{"formula": "(10-10)-oriented AlNiTh surface", "sg": "No. 189", "case": "film 18.0 angstroms in thickness", "xc": "GGA-PBEsol", "average DOS within approximately ±0.2 eV of the Fermi level [states/eV per atom]": 0.613}
{"formula": "Hf₂S₂Se₄V", "sg": "No. 8", "case": "two-dimensional crystal, layer count 2", "xc": "r2SCAN+D3(BJ)", "average DOS within approximately ±0.2 eV of the Fermi level [states/eV per atom]": 0.315, "DOS spin polarization near EF [%]": 71.51, "largest local magnetic moment (spin contribution) [μB]": 1.405}
{"formula": "C14 TiCr2", "sg": "P63/mmc", "case": "(10-10) surface, 12.5 Å film", "xc": "DFT-LDA", "average DOS within approximately ±0.2 eV of the Fermi level [states/eV per atom]": 1.074}
{"formula": "SeTeW", "sg": "No. 12", "case": "two-dimensional crystal, layer number N = 1", "xc": "HSE06+D3(BJ)", "average DOS within approximately ±0.2 eV of the Fermi level [states/eV per atom]": 0.174}
{"formula": "(3 1 1)-oriented Pt surface", "case": "film 5.9 angstroms in thickness", "xc": "HSE", "average DOS within approximately ±0.2 eV of the Fermi level [states/eV per atom]": 0.647}
{"formula": "(1 0 0)-oriented AlHf₆Mo surface", "sg": "No. 139", "case": "film 6.8 angstroms in thickness", "xc": "HSEsol", "average DOS within approximately ±0.2 eV of the Fermi level [states/eV per atom]": 0.737}
{"formula": "(1 0 1)-oriented Ru₂Ta₃W surface", "sg": "No. 123", "case": "film 12.0 angstroms in thickness", "xc": "HISS", "average DOS within approximately ±0.2 eV of the Fermi level [states/eV per atom]": 0.465}
{"formula": "Hf4VC5", "sg": "I4/mmm", "xc": "GGA-PBEsol", "average DOS within approximately ±0.2 eV of the Fermi level [states/eV per atom]": 0.292, "G_VRH [GPa]": 190.8, "E_Hill [GPa]": 457.9, "C11 [GPa]": 499.3, "C12 [GPa]": 154.1, "C13 [GPa]": 104.2}
{"formula": "Ir2Rh", "sg": "I41/amd", "case": "(001) surface, 17.2 Å film", "xc": "HSE", "average DOS within approximately ±0.2 eV of the Fermi level [states/eV per atom]": 0.800}
{"formula": "(0 1 0)-oriented GaPt₂Zr₂ surface", "sg": "No. 15", "case": "film 11.2 angstroms in thickness", "xc": "HSE12", "average DOS within approximately ±0.2 eV of the Fermi level [states/eV per atom]": 0.480}
{"formula": "CdSn₄Te₅", "sg": "No. 79", "xc": "r²SCAN", "average DOS within approximately ±0.2 eV of the Fermi level [states/eV per atom]": 0.104}
{"formula": "LaMgSn", "sg": "No. 139", "xc": "OFR2", "average DOS within approximately ±0.2 eV of the Fermi level [states/eV per atom]": 0.502}